Q: What does r2SCAN+rVV10 give for MgSbTe2I (R-3m)?
A: The D_calc is 5.42 g/cc, the ΔE vs. competing phases is 18 meV per atom and the E_coh is 2.81 eV per atom.

Task: estimate the r2SCAN result for Lu2O2Te (Amm2).
Answer: D_calc 8.81 g/cc, ΔE vs. competing phases 29 meV per atom and E_coh 6.46 eV per atom

Q: What does r2SCAN+rVV10 give for Al2MgTe4 (Pc)?
A: The D_calc is 4.33 g/cc, the ΔE vs. competing phases is -14 meV per atom and the E_coh is 3.44 eV per atom.

Q: What does r2SCAN+rVV10 give for In14HfSb15 (I-4)?
A: The D_calc is 5.75 g/cc, the ΔE vs. competing phases is 71 meV per atom, the E_coh is 3.02 eV per atom and the N(EF) is 0.07 per eV per atom.

Q: What does r2SCAN give for PtRhSiAs (Pmn21)?
A: The D_calc is 10.84 g/cc, the ΔE vs. competing phases is 182 meV per atom, the E_coh is 5.24 eV per atom and the N(EF) is 0.30 per eV per atom.

Task: estimate the PBEsol result for TaTi20LiC12O11 (P31m).
Answer: D_calc 5.15 g/cc, ΔE vs. competing phases 77 meV per atom and N(EF) 0.28 per eV per atom

Task: estimate the r2SCAN result for LiBeSnPN4 (I-4).
Answer: D_calc 4.59 g/cc, ΔE vs. competing phases 37 meV per atom and E_coh 4.61 eV per atom

Task: estimate the r2SCAN+rVV10 result for Al5CuTe8 (Pm) (no spin).
Answer: D_calc 4.77 g/cc and E_coh 3.53 eV per atom

Task: estimate the r2SCAN result for LiAg3Mg4Zn4Al4O16 (C2/m).
Answer: D_calc 5.30 g/cc, ΔE vs. competing phases 115 meV per atom and E_coh 4.81 eV per atom

Task: estimate the r2SCAN+rVV10 result for AlBeZnAgTe4 (Pc).
Answer: D_calc 5.42 g/cc, ΔE vs. competing phases 18 meV per atom and E_coh 3.24 eV per atom

Task: estimate the r2SCAN result for Sr2PdSe (R-3m).
Answer: D_calc 4.92 g/cc, ΔE vs. competing phases 133 meV per atom and E_coh 3.91 eV per atom

Q: What does r2SCAN give for MoTa7N8 (Imm2)?
A: The D_calc is 14.33 g/cc, the ΔE vs. competing phases is 30 meV per atom, the E_coh is 7.45 eV per atom and the N(EF) is 0.11 per eV per atom.

Task: estimate the r2SCAN result for MgK6O4 (P63mc).
Answer: D_calc 2.64 g/cc, ΔE vs. competing phases -16 meV per atom and E_coh 3.16 eV per atom

Task: estimate the r2SCAN result for SrNdAlGeO6 (P42/m).
Answer: D_calc 6.57 g/cc and ΔE vs. competing phases 26 meV per atom

Task: estimate the r2SCAN result for Ti7C6N (Immm).
Answer: D_calc 4.98 g/cc, ΔE vs. competing phases 2 meV per atom, E_coh 7.09 eV per atom and N(EF) 0.14 per eV per atom

Q: What does r2SCAN give for AlPt2Ba2 (Immm)?
A: The D_calc is 8.59 g/cc, the ΔE vs. competing phases is 81 meV per atom, the E_coh is 4.63 eV per atom and the N(EF) is 0.44 per eV per atom.

Task: estimate the r2SCAN result for A15 AuTa3.
Answer: D_calc 17.37 g/cc, E_coh 6.88 eV per atom and N(EF) 1.474 per eV per atom

Task: estimate the r2SCAN result for kappa-phase W4Hf9S.
Answer: D_calc 14.13 g/cc, ΔE vs. competing phases 14 meV per atom, E_coh 6.88 eV per atom and N(EF) 0.74 per eV per atom

Task: estimate the r2SCAN result for MoFeAs2 (Pnma).
Answer: D_calc 8.14 g/cc, E_coh 4.19 eV per atom and N(EF) 0.317 per eV per atom

Task: estimate the r2SCAN result for Pt3Y4Nd3 (P63mc).
Answer: D_calc 8.13 g/cc, ΔE vs. competing phases 17 meV per atom and N(EF) 1.07 per eV per atom

Task: estimate the r2SCAN result for Hg2V6Ta3B16 (Immm).
Answer: D_calc 9.21 g/cc, ΔE vs. competing phases 107 meV per atom, E_coh 6.26 eV per atom and N(EF) 0.36 per eV per atom

Q: What does r2SCAN+rVV10 give for InPt2K2 (Immm)?
A: The D_calc is 7.48 g/cc, the ΔE vs. competing phases is 39 meV per atom, the E_coh is 3.64 eV per atom and the N(EF) is 0.28 per eV per atom.

Q: What does r2SCAN+rVV10 give for Ga2Ir4CsSi2 (I4/mmm)?
A: The D_calc is 10.60 g/cc, the ΔE vs. competing phases is 149 meV per atom, the E_coh is 5.57 eV per atom and the N(EF) is 0.39 per eV per atom.

Task: estimate the r2SCAN result for HfCaN2 (P63mc).
Answer: D_calc 7.75 g/cc and E_coh 6.19 eV per atom